Computed values

tetragonal Pd3CuZn4 (P4/mmm), spin-paired calculation by r2SCAN -> ΔH_f -0.46 eV atom⁻¹
orthorhombic MgV3O7 (Pmmn) by r²SCAN+U -> ΔH_f -2.57 eV atom⁻¹